DFT results

With r2SCAN+rVV10, we obtain for the PaB12(331) surface (space group Fm-3m) a surface energy of 3.6 J/m^2. With HSE06+D3, we obtain for SnIn5Sb3Te (space group P1) a formation energy of -0.1 eV per atom. With an optimally tuned hybrid (PBE-based, with a spin-orbit correction), we obtain for Sn2La2SiO9 (space group C2/m) a calculated smallest vertical gap minus fundamental gap at the optimally tuned hybrid level of 0.21 eV. With r²SCAN, we obtain for Ti4Mo2Si5 (space group Ibam) a shear modulus μ of 120 GPa and a modulus of elasticity in tension of 294 GPa.